alpha-quartz silicon dioxide, sulfur-on-oxygen substitution neighboring a gallium-on-silicon substitution, charge +2, spin 1/2, about C1 symmetry, nucleus: Si with 3 O at 1.58 to 1.60 Å and 1 S at 2.35 Å, 2.35 Å from the atom with the most spin by DFT-HSE06 (remark: the isotropic part lacks core polarization) => smallest-magnitude principal value of the ²⁹Si hyperfine tensor 18.8 MHz, intermediate-magnitude principal value of the ²⁹Si hyperfine tensor 19.5 MHz, ²⁹Si HF tensor principal value A_ii (largest in magnitude) 21.6 MHz
3C-carborundum (F-43m, #216), boron-on-silicon substitution neighboring a boron-on-carbon substitution, 3C polytype, charge -1, spin 1/2, about C3v symmetry, nucleus: Si with 3 C at 1.89 to 1.92 Å and 1 B at 1.93 Å, 1.93 Å from the atom with the most spin, mean of 3 alike by DFT-HSE06 (remark: the isotropic part lacks core polarization) => smallest-magnitude principal value of the ²⁹Si hyperfine tensor 8.48 MHz, intermediate-magnitude principal value of the ²⁹Si hyperfine tensor 12.2 MHz, ²⁹Si HF tensor principal value A_ii (largest in magnitude) 13.9 MHz
elemental silicon (Si), bismuth–vacancy pair, charge +1, spin 1, about Cs symmetry, nucleus: Si with 4 Si at 2.35 to 2.36 Å, 5.89 Å from the atom with the most spin, mean of 2 alike by DFT-HSE06 (remark: the ground state is unsure; the isotropic part lacks core polarization) => smallest-magnitude principal value of the ²⁹Si hyperfine tensor -4.17 MHz, intermediate-magnitude principal value of the ²⁹Si hyperfine tensor -4.25 MHz, ²⁹Si HF tensor principal value A_ii (largest in magnitude) -6.87 MHz
Si2N2O (Cmc21), Cr on Si's site, charge 0, spin 1, about C1 symmetry, nucleus: Si with 1 O at 1.62 Å and 3 N at 1.71 to 1.73 Å, 3.14 Å from the atom with the most spin by DFT-HSE06 (remark: the isotropic part lacks core polarization) => smallest-magnitude principal value of the ²⁹Si hyperfine tensor -7.43 MHz, intermediate-magnitude principal value of the ²⁹Si hyperfine tensor -7.76 MHz, ²⁹Si HF tensor principal value A_ii (largest in magnitude) -10.3 MHz
beta-trisilicon tetranitride (P6_3/m, #176), scandium-on-silicon substitution, charge 0, spin 1/2, about Cs symmetry, nucleus: Si with 4 N at 1.73 to 1.75 Å, 3.33 Å from the atom with the most spin, mean of 4 alike by DFT-HSE06 (remark: the isotropic part lacks core polarization) => smallest-magnitude principal value of the ²⁹Si hyperfine tensor 3.74 MHz, intermediate-magnitude principal value of the ²⁹Si hyperfine tensor 5.15 MHz, ²⁹Si HF tensor principal value A_ii (largest in magnitude) 5.34 MHz
hafnium dioxide (HfO2) (Pca2_1, #29), interstitial hydrogen neighboring a silicon-on-hafnium substitution, charge 0, spin 1/2, about C1 symmetry, nucleus: Si with 3 O at 1.64 to 1.66 Å and 1 H at 1.88 Å, part of the defect and with the most spin by DFT-HSE06 (remark: this charge is never the stable one; the electron may be partly the host's own; the isotropic part lacks core polarization) => smallest-magnitude principal value of the ²⁹Si hyperfine tensor -1062 MHz, intermediate-magnitude principal value of the ²⁹Si hyperfine tensor -1063 MHz, ²⁹Si HF tensor principal value A_ii (largest in magnitude) -1233 MHz
hafnium zirconate (HfZrO4) (Pc, #7), interstitial hydrogen neighboring a silicon-on-hafnium substitution, polar orthorhombic phase, Hf and Zr in alternate (001) planes, charge 0, spin 1/2, about C1 symmetry, nucleus: Si with 3 O at 1.64 to 1.66 Å, part of the defect and with the most spin by DFT-HSE06 (remark: this charge is never the stable one; the isotropic part lacks core polarization) => smallest-magnitude principal value of the ²⁹Si hyperfine tensor -1030 MHz, intermediate-magnitude principal value of the ²⁹Si hyperfine tensor -1031 MHz, ²⁹Si HF tensor principal value A_ii (largest in magnitude) -1200 MHz
zircon (ZrSiO4), silicon–oxygen divacancy, charge -3, spin 1/2, about Cs symmetry, nucleus: Si with 4 O at 1.62 Å, 3.65 Å from the atom with the most spin by DFT-HSE06 (remark: the isotropic part lacks core polarization) => smallest-magnitude principal value of the ²⁹Si hyperfine tensor -19.9 MHz, intermediate-magnitude principal value of the ²⁹Si hyperfine tensor -19.9 MHz, ²⁹Si HF tensor principal value A_ii (largest in magnitude) -23.1 MHz